## α-cristobalite SiO2(101) with a single-silanol density of 4.9 nm⁻², band of the O-H stretch of hydrogen-bonded OH bonded to Hf and Si (one mode per cell) at the reacting site after the step O-HfCl3* + H2 → O-HfHCl2* + HCl (earlier: HfCl4 binds at O-H and loses Cl as HCl), 1.6 nm² cell
PBEsol results
remark: not checked against measurements; the product may have lower forms
IR band intensity per simulation cell (electric field along the surface normal): 0.3 km/mol

## the reaction AlHF2* → AlHF* + F* on Pt(111)
optB88-vdW//rev-vdW-DF2 results
remark: this method puts whole depositions too far uphill
energy change of the surface reaction, each species adsorbed on its own: 1.26 eV

## AlH(CH3)Cl adsorbed on the Al-terminated NiAl(100) surface
optB88-vdW//rev-vdW-DF2 results
remark: the same calculation in rev-vdW-DF2 missed its lab check on binding energies
Gibbs adsorption energy within the harmonic approximation at 200 °C and 10 Pa: -1.21 eV
Gibbs adsorption energy within the harmonic approximation at 300 °C and 10 Pa: -0.95 eV
Gibbs adsorption energy within the harmonic approximation at 400 °C and 10 Pa: -0.68 eV

## indium monophosphide (InP), Ir(In), charge +2, atom: In with 4 P at 2.54 to 2.66 Å, 4.1 Å from the defect
PBEsol ΔSCF on r2SCAN geometries results
remark: such values missed their lab check, which had only other elements; one k-point can split like atoms by about 0.3 eV
ΔEB(In 3d) relative to the perfect crystal: 0.35 eV

## elemental silicon (Si), Te(Si)-Se(Si) complex, net spin 1 μB at charge +1 and 0 μB at charge 0
HISS results
remark: depends on the cell's size; such values missed their lab check
relaxation energy in charge state +1, from the equilibrium geometry of charge state 0: 0.01 eV
HR factor, q = +1, starting at the q = 0 geometry: 0.74
effective mode energy in charge state +1, one-dimensional +1/0 configuration coordinate: 17 meV
relaxation energy in charge state 0, from the equilibrium geometry of charge state +1: 0.01 eV
HR factor, q = 0, starting at the q = +1 geometry: 0.72
effective mode energy in charge state 0, one-dimensional +1/0 configuration coordinate: 16 meV

## adsorbate-free Rh (111) facet, W atom (bonded to 6 Cl, and to Rh of the surface) of intact adsorbed WCl6, coverage 1.01 per nm²
r2SCAN+rVV10 results
remark: at best metastable, as a reacted form is lower
distance from W to its nearest bonded Cl neighbour: 2.34 angstrom
length of the longest tungsten–chlorine bond: 2.57 angstrom
bond length between adsorbate W and surface Rh: 2.55 angstrom
z − z(top heavy atom of the adsorbate-free surface): 2.8 angstrom

## amorphous InGaZnO4 with a surface OH density of 6.9 nm⁻², band of the symmetric Si-O stretch of O bonded to Ga and Si (mixed with the Ga-O stretch of O bonded to Ga and Si; one mode per cell) at the reacting site after the step O-H* + O-SiH2(NEt2)* → (O)2SiH2* + HNEt2 (earlier: SiH2(NEt2)2 binds at O-H and loses NEt2 as HNEt2), 1.2 nm² cell
rev-vdW-DF2 results
remark: such values missed their lab check in r2SCAN+rVV10; one small patch, and a learned potential made the glass; the product may have lower forms
harmonic normal-mode frequency: 917 cm-1

## free-standing (111) slab of polar orthorhombic (Pca21) HfO2 with 6 cation layers, polar axis c, with 1 × (OH⁻ added on the positive face and H⁺ added on the negative face), doped with 1 Al for Hf and 1 interstitial H per 45 Å² cell, dopants in the middle layers
r2SCAN+rVV10 results
remark: not checked against measurements
⟨ECoN⟩ of Al: 5.8
average length of the bonds formed by aluminum: 1.942 angstrom
average net Bader charge per Al atom: 2.52 e
smallest Al-to-H distance r_min: 2.16 angstrom
average change in the vectors between bonded atoms far from any dopant: 0.02 angstrom

## bare RuO2(110), ordered monolayer of the carboxylic acid C9H18O2 (R-COOH → RCOO* + H*, R = octyl, H* on a surface anion), 2.55 molecules per nm², 1 per cell
rev-vdW-DF2 results
remark: not checked against measurements; r2SCAN+rVV10's magnetism here may be an artefact; without spin, though the layer may be magnetic
energy change per molecule on reaction of the gas with the uncoated surface (negative if energy is released): -3.22 eV
areal reaction energy ΔE/A (uncoated surface and gas as reference, ΔE < 0 favorable): -8.2 eV/nm²

## bare, unpassivated (10-10) GaN, surface Ga atom (bonded to 3 N, and to C of the adsorbate; 0.1 Å above the adsorbate-free surface's top heavy atom) beside intact adsorbed C2H4, coverage 1.01 per nm²
r2SCAN ΔSCF on r2SCAN+rVV10 geometries results
remark: its lab check passed, but had no case like this
Ga 2p3/2 relative binding energy (substrate line set to zero): 0.08 eV
ΔBE_initial(Ga 2p3/2) vs. substrate peak: -0.05 eV
screening component of the substrate-referenced gallium 2p3/2 binding-energy shift: 0.13 eV

## amorphous 2:1:3 indium-gallium-zinc oxide, O atom (bonded to 1 In, 1 Ga and 1 Zn; 3.99 Å from the defect) at two interstitial H from a split H2 (charge 0; as one H on metal and a hydroxyl; the metals nearest to either H are Zn at 1.7 Å, Zn at 1.8 Å, Zn at 2.2 Å, In at 2.6 Å and In at 2.8 Å)
r²SCAN results
remark: such values missed their lab check; a learned potential made the glass
¹⁷O quadrupolar coupling constant C_Q: 4.70 MHz
electric field gradient asymmetry parameter: 0.79

## wurtzite AlN [P63mc], Pt on Al's site, charge +2, spin 1/2, about Cs symmetry, nucleus: Pt with 4 N at 1.97 to 2.03 Å, part of the defect and with the most spin
DD-PBE0 on HSE06 geometries results
remark: transition-metal guests' couplings missed their lab check; much of the isotropic part may be the PAW potential's error; the orbital term is left out, and may be large
A_iso(¹⁹⁵Pt): -852 MHz

## bare (0001)-oriented Ru, band of the antisymmetric Ru-O stretch of O bonded to C and three Ru (mixed with the skeletal bend at Ru bonded to O and 9 Ru; 2 modes per cell) at the reacting site before the step OMe* → H2C=O* + H* (earlier: OMe is adsorbed alone), 1.0 nm² cell
PBEsol results
⟨d⟩ of the stretching bonds: 2.137 angstrom

## bare InAs(110), Hf atom (in C6H18HfN3; bonded to 3 N, and to As of the surface) of the adsorbed product of the step Hf(NMe2)4 → Hf(NMe2)3* + NMe2*, coverage 0.64 per nm²
HSE06 ΔSCF on r2SCAN+rVV10 geometries results
remark: its lab check passed, but had no case like this; its calibration, in a metal, may not carry over; the product may have lower forms; less sure for a transition metal in a compound
Hf 4f7/2 core ionization energy (relative to the vacuum level of the surface with no adsorbate, calibrated using one experimental peak): 20.10 eV

## clean Cu(111) + 6.1 F/nm², recoil ejection of Cu from the surface, kick along the outward normal to the Cu atom, which has 9 Cu-Cu and 1 Cu-F bonds to the surface and lies 1.44 Å below the highest atom, 0.66 nm² cell at 0 K, one trajectory after a recoil of 5.739 eV
r2SCAN molecular dynamics results
remark: may be off, as the trajectory didn't conserve energy well
kinetic energy of Cu along the surface normal at t = 14.01 fs: 5.06 eV
kinetic energy of Cu along the surface normal at t = 25.89 fs: 4.13 eV
kinetic energy of Cu along the surface normal at t = 41.42 fs: 3.46 eV
kinetic energy of Cu along the surface normal at t = 58.59 fs: 2.74 eV
kinetic energy of Cu along the surface normal at t = 74.61 fs: 2.15 eV
kinetic energy of Cu along the surface normal at t = 97.49 fs: 1.52 eV

## bare α-Al2O3(0001), reaction Ti(OiPr)4 → Ti(OiPr)3* + OiPr* (dissociative adsorption), 1.37 nm² cell
r2SCAN+rVV10 results
equilibrium length of the product's newly created Ti-O bond: 2.10 angstrom
equilibrium length of the product's newly created O-Al bond: 1.73 angstrom